Within HSE03, Ta₅Rh₄Pd (P4/mmm, tetragonal) is found to have a calculated band gap of 0.00 eV. The (010) face of WGeAs (C2/m, monoclinic) (film 9.8 angstroms in thickness) was studied in optB88-vdW, where its calculated band gap equals 0.00 eV. An atomically thin sheet of HfPt₄S₄Se₆ (Cm, monoclinic) (layer count 2) was studied in r2SCAN+D3(BJ)-ATM+SOC, where its calculated band gap equals 0.59 eV. A thin (110)-oriented layer of BaInTaO₅ (~11 Å thick, indexed on the ordered crystal's axes, outermost Ba replaced by Ra) was studied in HISS, where its calculated band gap equals 4.92 eV. The (001) surface of Pt8Ni (I4/mmm) (3.9 Å film) was studied in hybrid DFT (HSE06), where its calculated band gap equals 0.00 eV. The (110) surface of Ba2PN3 (Cmcm) (5.5 Å film) was studied in vdW-DF-cx, where its calculated band gap equals 0.41 eV. The (110) face of Sn₃Te (P4/mmm, tetragonal) (film 9.2 angstroms in thickness) was studied in r2SCAN+SOC, where its calculated band gap equals 0.00 eV. Within r2SCAN+D3(BJ), the (100) face of MgCd₄Se₅ (I4̄, tetragonal) (film 14.4 angstroms in thickness) is found to have a calculated band gap of 1.01 eV. Within DFT (r2SCAN), Ba2CaTaO6 (C2/m) is found to have a calculated band gap of 0.00 eV. Within hybrid DFT (HSE06), BaGaAlSeS₃ (Aem2, orthorhombic) is found to have a calculated band gap of 3.53 eV. Within rev-vdW-DF2, AlBr₃ (C2/m, monoclinic) is found to have a calculated band gap of 3.43 eV. Lu₈O₈H₇F (R3m, rhombohedral) was studied in DD-RSH-CAM+SOC, where its calculated band gap equals 5.34 eV.